## triclinic Nb2S9 [P-1]
HSE06+SOC results
S (undoped, τ ∝ 1/DOS, 900 K): -258 uV/K

## rhombohedral Bi2Sb2Se3Te3 [R3m]
r²SCAN+SOC results
remark: The undoped crystal's own electrons and holes change the coefficient by 10 μV/K or more up to 10¹⁹ per cm³ at 300 K, up to 10²⁰ at 600 K and up to 10²⁰ at 900 K, and the second set's often at heavier doping and lower temperature too. Those values hang on the gap, and on giving electrons and holes the same relaxation time. r2SCAN usually makes a gap too narrow. HSE06 gives these bands a gap of 0.06 eV
S (undoped, τ ∝ 1/DOS, 300 K): -45 uV/K

## monoclinic Ge2N2Sr3 [P21/m]
HSE06+SOC results
S (undoped, τ ∝ 1/DOS, 300 K): -6 uV/K

## PbCN2 [Pnma]
r²SCAN+SOC results
S (undoped, τ ∝ 1/DOS, 900 K): -920 uV/K

## vacancy-ordered double perovskite Cs2I6Pt
HSE06+SOC results
S (undoped, τ ∝ 1/DOS, 600 K): -868 uV/K
S (undoped, τ ∝ 1/DOS, 900 K): -593 uV/K

## Ba4MgSi2N6 [Fddd]
r²SCAN+SOC results
S (undoped, τ ∝ 1/DOS, 900 K): -1007 uV/K

## orthorhombic Ba2LaS5Sn [Cmc21]
r²SCAN+SOC results
remark: The undoped crystal's own electrons and holes change the coefficient by 10 μV/K or more up to 10²¹ per cm³ at 300 K, up to 10²¹ at 600 K and up to 10²¹ at 900 K, and the second set's often at heavier doping and lower temperature too. Those values, of which some even have their sign reversed, hang on the overlap, and on giving electrons and holes the same relaxation time. r2SCAN can close a real gap. HSE06 gives these bands no gap
S (undoped, τ ∝ 1/DOS, 300 K): 4 uV/K

## tetragonal Cu2LaO2Te2Y [P4mm]
r²SCAN+SOC results
S (undoped, τ ∝ 1/DOS, 600 K): 663 uV/K